DFT results

r²SCAN gives a Si–N defect pair (Si_Hf–N_O) in zircon-type HfSiO4 (charge state -1) an average Bader charge of 2 O atoms 2.9 Å from the defect center (higher-valued of 2 types at that distance) of -1.47 e, a ⟨q_Bader⟩ over 2 O atoms at 3.2 Å from the defect centre of -1.48 e, a QTAIM charge of a single Si atom 3.2 Å away from the defect centre of 3.19 e, a ⟨q_Bader⟩ over 2 O atoms at 3.3 Å from the defect centre of -1.47 e, a QTAIM charge of a single Si atom 3.4 Å away from the defect centre of 3.20 e and a ⟨q_Bader⟩ over 2 O atoms at 3.6 Å from the defect centre of -1.47 e.
r²SCAN on r²SCAN+rVV10 geometries predicts that an O atom (in C4H10AlO; bonded to C and Al, and to Ga of the surface) of reacted AlMe2(OiPr) (split into C4H10AlO (on Ga and O) and CH3 (on Ga)) on clean β-Ga2O3(010) surface (at a coverage of 0.73/nm²) (remark: the surface is metastable, as it has a lower form; other products may be lower) has a Bader effective charge of oxygen in the ground state of -1.30 e, a Bader atomic charge q(O) in the core-hole final state, hole charge counted of -0.77 e and a gain in QTAIM electron population of the adsorbate due to the core hole (exaggerates the charge transfer) of 0.24.
r²SCAN on r²SCAN+rVV10 geometries gives an O atom (in C6H14O3V; bonded to C and V, and to Hf of the surface; one of 2 alike) of the adsorbed product of the step O-H* + VO(OiPr)3 → O-VO(OiPr)2* + iPrOH on hydroxyl-covered monoclinic HfO2(-111) with OH densities of 2.3 nm⁻² (terminal) and 2.3 nm⁻² (bridging) (at a coverage of 0.76/nm²) (remark: the product may have lower forms) a Bader effective charge of oxygen in the ground state of -1.15 e, a Bader atomic charge q(O) in the core-hole final state, hole charge counted of -0.72 e, a gain in QTAIM electron population of the adsorbate due to the core hole (exaggerates the charge transfer) of 0.26 and a highest minus lowest initial-state O 1s core-level shift (CLS) among like atoms of 0.13 eV.
r²SCAN on r²SCAN+rVV10 geometries predicts that a surface O atom (bonded to H and Zr; accepting an H bond from O; 0.3 Å above the adsorbate-free surface's top heavy atom) beside intact adsorbed Ti(NMe2)4 on hydroxylated monoclinic ZrO2(-111), with 4.5 bridging OH per nm² (coverage 0.75 per nm²) (remark: a bond of the surface opens) has a Bader effective charge of oxygen in the ground state of -1.25 e and a Bader atomic charge q(O) in the core-hole final state, hole charge counted of -0.98 e.
r²SCAN predicts that an oxygen divacancy (Va_O–Va_O) in zircon (ZrSiO4) (charge state -2) (remark: the vacancy's electrons may be shared out unevenly) has a Bader charge on a single O atom at 3.2 Å from the defect centre, the lower of 2 distinct values there of -1.52 e, a net Bader charge of one oxygen atom located 3.2 Å from the center of the defect, for the higher-valued of 2 kinds of site there of -1.46 e, a QTAIM charge of a single O atom 3.3 Å away from the defect centre of -1.50 e, a ⟨q_Bader⟩ over 3 O atoms at 3.5 Å from the defect centre of -1.49 e, a QTAIM charge of a single Zr atom 3.5 Å away from the defect centre of 2.45 e and a QTAIM charge of a single O atom 3.7 Å away from the defect centre of -1.45 e.
r²SCAN on r²SCAN+rVV10 geometries predicts that an O atom (in CH3O; bonded to C, and to Ti of the surface) of reacted SiMe3(OMe) (split into C3H9Si (on Si and Ti) and CH3O (on Ti)) on bare TiSi2 (001) substrate (C54 phase) (at a coverage of 0.64/nm²) (remark: the thin slab distorts; the surface is metastable, as it has a lower form; other products may be lower) has a Bader effective charge of oxygen in the ground state of -1.18 e, a Bader atomic charge q(O) in the core-hole final state, hole charge counted of -0.73 e and a gain in QTAIM electron population of the adsorbate due to the core hole (exaggerates the charge transfer) of 0.49.
r²SCAN on r²SCAN+rVV10 geometries predicts that an O atom (bonded to C; O-C 1.14 Å; one of 3 alike) of intact adsorbed Mo(CO)6 on clean β-Si3N4(0001) surface (at a coverage of 0.67/nm²) (remark: the surface is metastable, as it has a lower form; at best metastable, as a reacted form is lower) has a Bader effective charge of oxygen in the ground state of -1.13 e, a Bader atomic charge q(O) in the core-hole final state, hole charge counted of -0.68 e, a gain in QTAIM electron population of the adsorbate due to the core hole (exaggerates the charge transfer) of 0.36 and a highest minus lowest initial-state O 1s core-level shift (CLS) among like atoms of 0.53 eV.
r²SCAN on r²SCAN+rVV10 geometries gives a surface O atom (bonded to Ti, and to Ti of the adsorbate; accepting an H bond from O; 0.1 Å below the adsorbate-free surface's top heavy atom; one of 2 alike) beside the adsorbed product of the step O-H* + O-Ti(NEtMe)3* → (O)2Ti(NEtMe)2* + HNEtMe (earlier: Ti(NEtMe)4 binds at O-H and loses NEtMe as HNEtMe) on OH-terminated anatase TiO2(001) (4.7 terminal OH nm⁻²) (at a coverage of 0.78/nm²) (remark: the real surface's full reconstruction is left out; the product may have lower forms) a Bader effective charge of oxygen in the ground state of -1.16 e and a Bader atomic charge q(O) in the core-hole final state, hole charge counted of -0.74 e.
r²SCAN gives Si on Y's site next to Zr on Y's site in cubic Y2O3 (Ia-3) (charge -2, on the Y site with 6 O at 2.25 to 2.33 Å and the Y site with 6 O at 2.28 Å, atom: O with 1 Zr at 1.95 Å and 2 Y at 2.19 to 2.35 Å, 2.0 Å from the defect) a ground-state partial charge on oxygen from Bader analysis of -1.35 e and a shift in the QTAIM atomic charge of O from its value in the defect-free crystal of 0.12 e.
r²SCAN on r²SCAN+rVV10 geometries predicts that an O atom (bonded to C, and to Al of the surface) of intact adsorbed HCHO on pristine (0001) facet of α-phase Al2O3 (at a coverage of 0.73/nm²) has a Bader effective charge of oxygen in the ground state of -1.36 e, a Bader atomic charge q(O) in the core-hole final state, hole charge counted of -0.74 e and a gain in QTAIM electron population of the adsorbate due to the core hole (exaggerates the charge transfer) of 0.25.
r²SCAN on r²SCAN+rVV10 geometries predicts that an O atom (bonded to H and C; donating an H bond to O) of intact adsorbed acetylacetone (enol) on In0.5Ga0.5As(110) (clean surface) (at a coverage of 0.69/nm²) (remark: the alloy is an ordered stand-in) has a Bader effective charge of oxygen in the ground state of -1.23 e.
r²SCAN on r²SCAN+rVV10 geometries predicts that an O atom (in C2H3O2; bonded to C, and to Sn of the surface) of the adsorbed product of the step OH* + AcOH → OAc* + H2O on hydroxylated rutile SnO2(110) with 4.7 terminal and 4.7 bridging OH per nm² (at a coverage of 0.78/nm²) (remark: the product may have lower forms) has a Bader effective charge of oxygen in the ground state of -1.27 e, a Bader atomic charge q(O) in the core-hole final state, hole charge counted of -0.74 e and a gain in QTAIM electron population of the adsorbate due to the core hole (exaggerates the charge transfer) of 0.22.
r²SCAN gives Sc on Hf's site next to Sc on Hf's site in HfZrO4 (Pc) (polar orthorhombic phase, Hf and Zr in alternate (001) planes, charge 0) a QTAIM charge of a single O atom 0.9 Å away from the defect centre of -0.75 e, a QTAIM charge of a single O atom 1.7 Å away from the defect centre of -0.72 e, a QTAIM charge of a single O atom 2.0 Å away from the defect centre of -1.31 e, a QTAIM charge of a single O atom 2.6 Å away from the defect centre of -1.32 e, a QTAIM charge of a single O atom 2.7 Å away from the defect centre of -1.34 e and a QTAIM charge of a single Zr atom 2.9 Å away from the defect centre of 2.66 e.
r²SCAN on r²SCAN+rVV10 geometries gives a surface O atom (bonded to 4 La; 0.8 Å below the adsorbate-free surface's top heavy atom) beside intact adsorbed acetic acid on pristine (0001) facet of hexagonal-phase La2O3 (at a coverage of 0.83/nm²) (remark: at best metastable, as a reacted form is lower; a little less sure, as it converged slowly) a Bader atomic charge q(O) in the core-hole final state, hole charge counted of -0.84 e.
r²SCAN on r²SCAN+rVV10 geometries gives a surface O atom (bonded to 3 In, and to C of the adsorbate; 0.1 Å above the adsorbate-free surface's top heavy atom) beside intact adsorbed acetylacetone (enol) on clean In2O3(111) (bixbyite, space group Ia-3) (at a coverage of 0.56/nm²) (remark: at best metastable, as a reacted form is lower) a Bader effective charge of oxygen in the ground state of -1.22 e and a Bader atomic charge q(O) in the core-hole final state, hole charge counted of -0.76 e.
r²SCAN predicts that an O atom (bonded to 4 Hf at 2.03 to 2.46 Å; 3.2 Å from the defect's centre; 4.5 Å into the amorphous HfO2 from the electrode's outer plane) at Cl on O's site (1.9 Å into the amorphous HfO2 from the electrode's outer plane) in a stack of Ti3AlC(001)/a-HfO2/Ti3AlC(001) stack (remark: one small model of the interface; the stack's own moments are left out) has a Bader atomic charge QB(O) in the electronic ground state of -1.34 e and an electron gain Δn at the core-hole site (bands within ~1 eV of EF) of 0.00.